Computed values

- Na3Cl (P4/mmm): r2SCAN+rVV10 volume 29.0 Å³ per atom